Simulation summary

* 4H-carborundum (P6₃mc, #186), Pᵢ, 4H structure, charge state +3, defect density 1e20 cm^-3, orientationally averaged, electron-phonon scattering not included: HSE06 (partly with r2SCAN force constants) + T-matrix and Boltzmann transport (remark: the same calculation in r2SCAN missed its lab check on dopants that give free carriers; the defect's scattering is probably a little low; from a small supercell, whose images affect the defect strongly) relative decrease in lattice thermal conductivity κ_L at 300 K 44 %, added lattice thermal resistivity Δ(1/κ_L) at 300 K 1.6 m K/kW